Computed values

formula  symmetry  functional  volume [Å³/atom]
TaH2  P-3m1, no. 164  r2SCAN  8